trigonal ordered HfS1.5Te0.5 in P3m1, No. 156 by DFT-PBE -> density of states N(E) averaged over approximately E_F ± 0.2 eV 0.215 states/eV per atom